{"formula": "the aqueous cleavage of the Si-O bond of SiF3-OZr(OH)3 (a cluster model of a silicate of Zr) by water", "case": "3 further explicit waters, in pure water, associative path", "xc": "r²SCAN-D4/SMD//B3LYP-D4", "remark": "this method missed its lab check; includes the metal's uptake of water; the metal may hold too few waters; forms with a further bridge, which can be much lower, were left out", "Gibbs energy of the third reaction intermediate (adduct) minus the summed Gibbs energies of the individual reactants at 25 °C [kJ mol⁻¹]": -29.6, "ΔG of adduct intermediate IM4 with respect to the separate reactants at 25 °C [kJ mol⁻¹]": -24.0, "ΔG(TS5, Si-O breaking) at 25 °C relative to separated reactants [kJ mol⁻¹]": -5.0, "G(product complex) − G(separated reactants) at 25 °C [kJ mol⁻¹]": -45.4}
{"formula": "H3PO4-mediated Y–O bond scission in the Y2O3 model cluster YCl2(H2O)-OY(OH)2(H2O) in water", "case": "with 3 extra explicit water molecules and 1 M etchant, route where the new group first attaches to the metal", "xc": "r²SCAN-D4/SMD//B3LYP-D4", "remark": "this method missed its lab check; includes the metal's uptake of water; the metal may hold too few waters; forms with a further bridge, which can be much lower, were left out", "relative Gibbs energy of IM3 (bond unbroken, new non-aqua ligand on the metal center, separated reactants = 0, 25 °C) [kJ mol⁻¹]": -147.6, "ΔG_TS4 relative to the sum of the isolated reactants (Y-O scission, T = 25 °C) [kJ mol⁻¹]": -140.2}
{"formula": "the aqueous cleavage of the Si-O bond of Si(OH)2F-OSi(OH)3 (a cluster model of SiO2) by acid hydrolysis with H3O⁺", "case": "1 further explicit water, etchant at 1 mol/L, associative path", "xc": "DLPNO-CCSD(T)/CBS//B3LYP-D4 plus ωB97M-V/SMD solvation", "remark": "this method missed its lab check; with so few waters the separated reactants lie too high, so the etchant seems too reactive", "Gibbs energy of the third reaction intermediate (adduct) minus the summed Gibbs energies of the individual reactants at 25 °C [kJ mol⁻¹]": 92.8, "G(product complex) − G(separated reactants) at 25 °C [kJ mol⁻¹]": 51.8}
{"formula": "the aqueous cleavage of the Si-O bond of SiF3-OHf(OH)3 (a cluster model of a silicate of Hf) by HF with H3O⁺", "case": "3 further explicit waters, etchant at 1 mol/L, its parts already together, associative path", "xc": "r²SCAN-D4/SMD//B3LYP-D4", "remark": "this method missed its lab check; includes the metal's uptake of water; the metal may hold too few waters; forms with a further bridge, which can be much lower, were left out", "Gibbs energy of the third reaction intermediate (adduct) minus the summed Gibbs energies of the individual reactants at 25 °C [kJ mol⁻¹]": -71.4, "ΔG‡ of TS4 measured from the separated reactants at 25 °C (Si–O scission and H transfer) [kJ mol⁻¹]": -41.8, "G(product complex) − G(separated reactants) at 25 °C [kJ mol⁻¹]": -62.1}
{"formula": "the aqueous cleavage of the Si-N bond of SiF3-N(CH3)SiH3 (a cluster model of SiCN) by HF2⁻", "case": "3 further explicit waters, etchant at 1 mol/L, associative path", "xc": "ωB97M-V/C-PCM//B3LYP-D4", "remark": "this method missed its lab check", "Gibbs energy of the third reaction intermediate (adduct) minus the summed Gibbs energies of the individual reactants at 25 °C [kJ mol⁻¹]": -59.0, "ΔG‡ of TS4 measured from the separated reactants at 25 °C (Si–N scission and H transfer) [kJ mol⁻¹]": -32.5, "G(product complex) − G(separated reactants) at 25 °C [kJ mol⁻¹]": -59.5}
{"formula": "Ti-O cleavage reaction in the wet etch of Ti silicate by aqueous HF2⁻ (model cluster Ti(OH)3-OSi(OH)3)", "case": "with 3 extra explicit water molecules and 1 M etchant, route where the new group first attaches to the metal", "xc": "r²SCAN-D4/SMD//B3LYP-D4", "remark": "this method missed its lab check; includes the metal's uptake of water; the metal may hold too few waters; forms with a further bridge, which can be much lower, were left out", "relative Gibbs energy of IM3 (bond unbroken, new non-aqua ligand on the metal center, separated reactants = 0, 25 °C) [kJ mol⁻¹]": -43.7, "ΔG_TS4 relative to the sum of the isolated reactants (Ti-O scission, T = 25 °C) [kJ mol⁻¹]": -38.0}
{"formula": "the aqueous cleavage of the Si-O bond of SiF3-OAl(OH)3⁻ (a cluster model of a silicate of Al) by water (helped by H3PO4)", "case": "3 further explicit waters, etchant at 1 mol/L, associative path", "xc": "LC-ωPBE-D3(BJ)/SMD//B3LYP-D4", "remark": "this method missed its lab check; includes the metal's uptake of water; the metal may hold too few waters; forms with a further bridge, which can be much lower, were left out", "Gibbs energy of the third reaction intermediate (adduct) minus the summed Gibbs energies of the individual reactants at 25 °C [kJ mol⁻¹]": -6.6, "ΔG of adduct intermediate IM4 with respect to the separate reactants at 25 °C [kJ mol⁻¹]": -3.1, "G(product complex) − G(separated reactants) at 25 °C [kJ mol⁻¹]": 0.2}